DFT results

According to r²SCAN, the (100) surface plane of NbZrSb (Pnma, no. 62) (14.7 Å thin film) has an E<sub>vac</sub> − E<sub>F</sub> of 2.97 eV. According to r²SCAN, the (11-20) surface plane of Al<sub>2</sub>Ta<sub>4</sub>CN (P-3m1, no. 164) (7.5 Å thin film) has an E<sub>vac</sub> − E<sub>F</sub> of 3.78 eV. At the r²SCAN level, the (10-10) surface of Zr2In (P63/mmc) (8.7 Å film) shows an E<sub>vac</sub> − E<sub>F</sub> of 3.83 eV. At the r²SCAN level, a (100) thin film of IrLa<sub>2</sub>Ge (film thickness ~11 Å, plane indexed on the ordered lattice) shows an E<sub>vac</sub> − E<sub>F</sub> of 3.30 eV. According to HSE06, a (100) film of YTe2 (about 11 Å thick, with S for the outermost Te) has an E<sub>vac</sub> − E<sub>F</sub> of 6.12 eV. According to N12, a (100) thin film of Hf<sub>4</sub>Se (~8 Å thick) has an E<sub>vac</sub> − E<sub>F</sub> of 3.00 eV. According to r²SCAN, the (10-10) surface plane of CoLa<sub>2</sub>Ba (P-3m1, no. 164) (10.5 Å thin film) has an E<sub>vac</sub> − E<sub>F</sub> of 2.36 eV. According to LDA, a two-dimensional crystal of Sn<sub>2</sub>TaSe<sub>6</sub> (C2/m, no. 12) (1L) has an E<sub>vac</sub> − E<sub>F</sub> of 5.43 eV.